First-principles data

Within r2SCAN+rVV10, tetragonal Tl2HgSnSe4 (I-42m, No. 121) is found to have a volume of 28 Å³ per atom.

Within HSE06, hexagonal Sc3SnN2 (P6_3/mmc, No. 194) is found to have a calculated band gap of 0.0 eV.

Within r2SCAN, the hexagonal GdZnIn (10-12) surface (P6_3/mmc, No. 194) is found to have a surface energy of 1.0 J/m².

orthorhombic NbCuAl (Amm2, No. 38) was studied in r2SCAN, where its density equals 6.98 g/cm³, its energy above competing phases equals 35 meV/atom, its cohesive energy equals 4.97 eV/atom and its states at Fermi level equals 0.46 per eV per atom.

Within HSE06, ErInTe2 (R-3m) (remark: 4f levels left out) is found to have a calculated band gap of 0.2 eV.

Within PBEsol, ZrTi3 (P63/mmc) is found to have a shear modulus of 33 GPa and a Young's modulus of 90 GPa.

Within r2SCANh, monoclinic ordered Ag5Ge0.125Si0.875O4 (Cm, No. 8) is found to have a calculated band gap of 1.6 eV.

tetragonal CaRh2Ge2 (I4/mmm, No. 139) was studied in r2SCAN, where its bulk modulus equals 113 GPa.